DFT results

surface pair a-Si3N4 (NH2 at 4.3 nm⁻², NH at 4.3 nm⁻²) versus a-SiO2 (OH at 4.1 nm⁻²), initial uptake of HfCl4 after the inhibitor acetic acid (100 Pa; a layer with a one-molecule gap in each cell wherever it stays), precursor at 10 Pa / transition-state theory on optB88-vdW//r²SCAN+rVV10 (no better than guessing on published processes) (remark: r2SCAN+rVV10 missed its lab check on sticking probabilities; first steps on ideal surfaces, not a film's selectivity; one patch of a glass that a learned potential made; the slab has a lower form; this approach missed its lab check on selectivity; uptake on Si3N4 may be too high; uptake on SiO2 may be too low) / log10(R_Si3N4/R_SiO2) for uptake at 150 °C: 0.0